Calculated properties

| Formula | Symmetry | Theory | Result |
|---|---|---|---|
| Ca2PdPtAu2Al4 | Amm2 | r²SCAN+SOC | DOS within ~0.2 eV of EF 0.467 states/eV per atom |
| L10 TiRh | - | HSE | DOS within ~0.2 eV of EF 0.763 states/eV per atom; mean carrier speed at the Fermi energy 5.614 10⁵ m/s |